Computed values

compound & system & theory & remark & defect-induced increase in the s-electron population of the atom's sphere \\
\hline
amorphous Ga-Zn oxide (Ga:Zn = 1:1) & Zn atom (with a share of the trapped electrons; neighbours O at 1.94, 2.03 and 2.20 Å; nearest metal Ga at 2.57 Å; 1.75 Å from the defect) at an O vacancy (charge 0; the missing O was bonded to 2 Ga and 2 Zn; nearest metals Zn at 1.7 Å, Ga at 1.8 Å, Ga at 1.8 Å, Zn at 2.6 Å and Zn at 3.1 Å) & r²SCAN & a learned potential made the glass & 0.06 \\
InGaZnO$_{4}$ (amorphous) & Zn atom (with a share of the trapped electrons; neighbours O at 1.97, 2.04 and 2.12 Å; nearest metal Ga at 2.42 Å; 1.68 Å from the defect) at an O vacancy (charge 0; the missing O was bonded to 1 In, 1 Ga and 1 Zn; nearest metals Zn at 1.7 Å, Ga at 1.7 Å, In at 2.5 Å, Ga at 2.6 Å and In at 2.9 Å) & r²SCAN & a learned potential made the glass; includes a lasting rearrangement of the glass & 0.08 \\
amorphous In-Ga-Zn oxide (In:Ga:Zn = 10:1:1) & In atom (with a share of the trapped electrons; neighbours O at 2.16, 2.19, 2.22, 2.25 and 2.43 Å; nearest metal In at 3.01 Å; 2.09 Å from the defect) at an O vacancy (charge 0; the missing O was bonded to 3 In; nearest metals In at 1.4 Å, In at 2.1 Å, In at 2.2 Å, In at 3.2 Å and In at 3.6 Å) & r²SCAN & a learned potential made the glass & 0.05 \\
amorphous In-Ga-Zn oxide (In:Ga:Zn = 1:2:1) & In atom (with a share of the trapped electrons; neighbours O at 2.07, 2.15 and 2.27 Å; nearest metal Ga at 2.70 Å; 2.58 Å from the defect) at interstitial H (charge -1; as a hydroxyl; nearest metals In at 2.6 Å, Ga at 2.6 Å, In at 2.6 Å, Ga at 2.9 Å and Ga at 3.3 Å) & r²SCAN & a learned potential made the glass; metals trap two of the electrons, and in HSE06 such forms are almost never as stable as charge +1; includes a lasting rearrangement of the glass & 0.17 \\
In$_{2}$O$_{3}$ (amorphous) & In atom (with a share of the trapped electrons; neighbours O at 2.12, 2.12, 2.14 and 2.20 Å; nearest metal In at 3.04 Å; 2.75 Å from the defect) at interstitial H (charge -1; as a hydroxyl; nearest metals In at 2.6 Å, In at 2.7 Å, In at 2.8 Å, In at 2.9 Å and In at 2.9 Å) & r²SCAN & a learned potential made the glass; it may ionize in a larger cell; metals trap two of the electrons, and in HSE06 such forms are almost never as stable as charge +1; includes a lasting rearrangement of the glass & 0.09 \\
amorphous In-Ga-Zn oxide (In:Ga:Zn = 5:1:6) & In atom (with a share of the trapped electrons; neighbours O at 2.17, 2.18, 2.21 and 2.52 Å; nearest metal Zn at 2.73 Å; 3.26 Å from the defect) at interstitial H (charge -1; as a hydroxyl; nearest metals Zn at 2.3 Å, In at 2.6 Å, In at 2.8 Å, Zn at 2.9 Å and In at 2.9 Å) & r²SCAN & a learned potential made the glass; it may ionize in a larger cell; metals trap two of the electrons, and in HSE06 such forms are almost never as stable as charge +1 & 0.15 \\
amorphous In-Ga-Zn oxide (In:Ga:Zn = 1:3:2) & Ga atom (with a share of the trapped electrons; neighbours O at 1.90, 1.91 and 1.95 Å; nearest metal Zn at 2.36 Å; 3.81 Å from the defect) at an O vacancy holding one H (charge -1; as H on metal; the missing O was bonded to 2 In, 1 Ga and 1 Zn; nearest metals Ga at 1.8 Å, In at 1.9 Å, Zn at 2.6 Å, In at 3.0 Å and Ga at 3.6 Å) & r²SCAN & a learned potential made the glass; it may ionize in a larger cell; metals trap two of the electrons, and in HSE06 such forms are almost never as stable as charge +1 & 0.13 \\
In-Ga-Zn oxide (amorphous, 5:1:3 metal atomic ratio) & In atom (with a share of the trapped electrons; neighbours O at 2.22, 2.27, 2.29, 2.31 and 2.31 Å; nearest metal Zn at 2.68 Å; 4.77 Å from the defect) at interstitial H (charge -1; as a hydroxyl; nearest metals Zn at 2.4 Å, Zn at 2.4 Å, In at 2.7 Å, In at 2.7 Å and Ga at 2.7 Å) & r²SCAN & a learned potential made the glass; it may ionize in a larger cell; metals trap two of the electrons, and in HSE06 such forms are almost never as stable as charge +1 & 0.11 \\
In-Ga-Zn oxide (amorphous, 2:1:1 metal atomic ratio) & In atom (with a share of the trapped electrons; neighbours O at 2.11, 2.20, 2.32 and 2.56 Å; nearest metal In at 2.90 Å; 4.99 Å from the defect) at an O vacancy holding one H (charge -1; as H on metal; the missing O was bonded to 3 In and 1 Zn; nearest metals Zn at 1.9 Å, In at 2.2 Å, In at 2.2 Å, In at 2.8 Å and Zn at 3.5 Å) & r²SCAN & a learned potential made the glass; it may ionize in a larger cell; metals trap two of the electrons, and in HSE06 such forms are almost never as stable as charge +1 & 0.18 \\
a-In-Zn-O (cation ratio In:Zn = 1:1) & In atom (with a share of the trapped electrons; neighbours O at 2.09, 2.13, 2.22 and 2.39 Å; nearest metal Zn at 2.88 Å; 4.98 Å from the defect) at interstitial H (charge -1; as a hydroxyl; nearest metals Zn at 2.2 Å, Zn at 2.4 Å, In at 2.6 Å, In at 2.6 Å and In at 2.7 Å) & r²SCAN & a learned potential made the glass; metals trap two of the electrons, and in HSE06 such forms are almost never as stable as charge +1; includes a lasting rearrangement of the glass & 0.07 \\
In-Ga-Zn oxide (amorphous, 3:1:2 metal atomic ratio) & In atom (with a share of the trapped electrons; neighbours O at 2.15, 2.16, 2.22 and 2.31 Å; nearest metal In at 2.82 Å; 2.38 Å from the defect) at interstitial H (charge -1; as a hydroxyl; nearest metals Zn at 2.3 Å, In at 2.4 Å, In at 2.7 Å, In at 2.8 Å and In at 3.0 Å) & r²SCAN & a learned potential made the glass; metals trap two of the electrons, and in HSE06 such forms are almost never as stable as charge +1; includes a lasting rearrangement of the glass & 0.11 \\
a-In-Zn-O (cation ratio In:Zn = 2:1) & Zn atom (with a share of the trapped electrons; neighbours O at 1.90, 1.94 and 2.19 Å; nearest metal In at 2.72 Å; 1.76 Å from the defect) at an O vacancy holding one H (charge -1; as H on metal; the missing O was bonded to 3 In and 1 Zn; nearest metals Zn at 1.8 Å, In at 1.8 Å, In at 2.2 Å, Zn at 2.9 Å and In at 3.2 Å) & r²SCAN & a learned potential made the glass; it may ionize in a larger cell; metals trap two of the electrons, and in HSE06 such forms are almost never as stable as charge +1 & 0.05 \\